First-principles data

| compound | space group | case | method | remark | result | expt. |
|---|---|---|---|---|---|---|
| Fe4Co6NiPd5 | P-1, triclinic | - | HSE06 | doubtful: it includes the strain energy of another functional's geometry | E_form -0.15 eV atom⁻¹ | - |
| Mg4SSe2Te | I-42m | - | PET-OMat-S (machine-learned potential) | - | E_form -1.19 eV atom⁻¹ | - |
| VGaF3 | Pm-3m, cubic | (001) in-plane biaxial strain of +2% | SevenNet-0 (machine-learned potential) | - | energy difference ΔE with respect to the unstrained lattice 4.147 meV atom⁻¹; average in-plane stress (tensile positive) 2.276 GPa | - |
| NaNbS2 | P-6m2, hexagonal | - | HISS+SOC | - | computed Eg 1.11 eV | - |
| Fe7Pd9 | I4/mmm, tetragonal | (110)-plane biaxial strain: +1%, cell clamped out of plane | HSE06 | not the ground state | magnetic moment per atom 0.26 μB/atom | - |
| ordered Sn0.75Si0.75Ge0.5C | P3m1, trigonal | at p = 2 GPa | PBEsol | - | near-Fermi-level density of states (DOS, window half-width ≈ 0.4 eV) 0.138 states/eV per atom | - |
| Ca3NiMnO6 | R-3c, rhombohedral | - | r2SCAN | not the ground state | cell parameter a 9.124 Å; lattice constant c 10.51 Å; calculated density 4.338 g/cc; average nearest-neighbor distance 2.045 Å; minimum first-shell distance around Ni 2.126 Å; longest Ni bond length in the first coordination shell 2.126 Å | a = 9.096, c = 10.567 Å (K4CdCl6 type) |
| TiNbMo5 | Fmm2, orthorhombic | -0.5% uniaxial strain parallel to [010] | PBEsol | - | cell volume per atom 15.7 Å³/atom | - |
| TiPdAu6 | C2/m | -1% uniaxial strain along [100] | SevenNet-0 (machine-learned potential) | - | energy difference ΔE with respect to the unstrained lattice 0.251 meV atom⁻¹; tension-positive uniaxial stress -0.469 GPa | - |
| ordered Ga0.875Al0.125Te0.25Se0.75 | P3m1, trigonal | +2% strain along the [1-100] axis, no transverse cell relaxation | rev-vdW-DF2 | - | hole effective mass (harmonic mean over directions) 0.150 mₑ; energy difference ΔE with respect to the unstrained lattice 2.272 meV atom⁻¹; tension-positive uniaxial stress 1.611 GPa | - |
| TaMnIrNi | Pmmm | - | r2SCAN | doubtful | Voigt–Reuss–Hill shear modulus 101.0 GPa; polycrystalline Young's modulus (Hill) 263.4 GPa; mL (most magnetic element) 0.020 μ_B; ν (Hill average) 0.304; aggregate compressional wave velocity VP 4.938 km/s; polycrystalline shear wave velocity 2.621 km/s | - |
| KAl2TaO6 | R-3, rhombohedral | - | HSE06 | - | cell volume per atom 12.0 Å³/atom | - |
| Pb3ZnSSe3 | Amm2 | at 2 GPa | GW (G0W0@HSE06) | - | computed Eg 0.75 eV | - |
| Hf2Co3Ge | P6_3/mmc, hexagonal | - | AM05 | - | near-Fermi-level density of states (DOS, window half-width ≈ 0.4 eV) 0.910 states/eV per atom | - |
| HfCr3Al2C2 | P3m1, trigonal | - | PBEsol | - | K0 179 GPa | - |
| Ca2CN2H2 | P-3m1, trigonal | - | PET-OMat-S (machine-learned potential) | - | K0 58 GPa | - |
| ordered In0.8Al0.2P0.8Sb0.2 | R3m, rhombohedral | -1% uniaxial strain parallel to [0001] | r2SCAN | - | energy difference ΔE with respect to the unstrained lattice 0.938 meV atom⁻¹; tension-positive uniaxial stress -1.111 GPa | - |
| CsKHgPb | Ama2, orthorhombic | - | PBEsol | - | conduction-band effective mass 0.63 mₑ | - |
| Ca4TiN4 | P-1 | -2% uniaxial strain along [001] | r2SCAN | - | conduction-band effective mass 0.55 mₑ | - |
| Zn6SSe2Te3 | Pm, monoclinic | (001)-plane biaxial strain: +3%, cell clamped out of plane | PET-OMat-S (machine-learned potential) | - | energy difference ΔE with respect to the unstrained lattice 16.24 meV atom⁻¹; average in-plane stress (tensile positive) 3.125 GPa | - |
| MoMnFeZn | F-43m, cubic | - | PBEsol | - | Debye temperature derived from elastic moduli 464.2 K | - |
| PtNbMoS6 | P3m1, trigonal | - | rev-vdW-DF2 | - | computed Eg 0.00 eV | - |
| HfPd8 | I4/mmm, tetragonal | +2% uniaxial strain parallel to [001] | r2SCAN-L | - | near-Fermi-level density of states (DOS, window half-width ≈ 0.2 eV) 0.942 states/eV per atom | - |
| CuCd2ScTe4 | I-42m | - | HSE06 | - | computed min. direct gap 2.264 eV; Voigt–Reuss–Hill shear modulus 12.50 GPa; polycrystalline Young's modulus (Hill) 34.09 GPa; c11 52.80 GPa; c12 35.68 GPa; c13 36.33 GPa | - |